Calculated properties

PBEsol gives Y on the Bi site in anti-ThCr2Si2-type La₂BiO₂ (1 out of 5) a substitution energy of 2.20 eV.
r²SCAN+rVV10+SOC gives PdAu₇ in Fm3̄m, no. 225 a density of states within about 0.4 eV of the Fermi level of 0.296 states/eV per atom.
r2SCAN predicts that Co₄PdAl₅ in P4/mmm, no. 123 has a density of states within about 0.2 eV of the Fermi level of 0.302 states/eV per atom.
LAK gives BaScCuSe₃ in P2₁/m, no. 11 a calculated band gap of 0.73 eV.
r²SCAN+rVV10 gives Ta₃Nb₅Co₈ in Cm, no. 8 a calculated band gap of 0.00 eV.
r2SCAN predicts that the (100) facet of PuMn₂Si₂ in I4/mmm, no. 139 (7.6 Å thick layer) (remark: doubtful: it includes the strain energy of another functional's geometry) has a surface energy of 1.85 J/m².
MACE-MPA-0 (machine-learned potential) gives Ba₄PtAg₂ in C2/m, no. 12 a bulk modulus of 18 GPa.
r2SCAN gives the (110) facet of Nb₈W in I4/mmm, no. 139 (20.8 Å thick layer) a work function of 4.59 eV.
r2SCAN gives neutral H at an interstitial site in In₅Sn₂ in C2/m, no. 12 (28-atom supercell) a largest shift of a host atom of 0.656 Å.
r²SCAN+SOC gives the (111) facet of Sc₆In₂N in Fm3̄m, no. 225 (5.1 Å thick layer) a work function of 4.01 eV.
PBEsol predicts that the (010) surface of Cu3O2F2 in P21/c (12.0 Å film) (remark: doubtful: two programs disagree under PBEsol) has a net magnetic moment of 0.14 μB per atom.
PBEsol gives the (0001) surface of Fe in R-3m (7.7 Å film) a surface energy of 3.10 J/m². In experiments on Fe (Im-3m), the mean surface energy is 1.95 J/m² (in ultra high vacuum or helium).